DFT results

compound  space group  method  incompressibility [GPa]
W9Re  P4/mmm  r2SCAN  327